First-principles data

## MgCd₂Hg₂Te₅ (space group C2/m), P = 4 GPa
r2SCAN results
unit-cell parameter a: 13.95 Å
lattice parameter b: 4.165 Å
lattice parameter c: 10.28 Å
ρ: 8.142 g cm⁻³
mean NN distance: 2.927 Å
min. Cd–1NN distance: 2.950 Å

## Ti6IrBi (space group Pm-3), at 1.5 GPa
HISS results
density of electronic states g(E) within roughly 0.2 eV on either side of the Fermi level: 0.270 states/eV per atom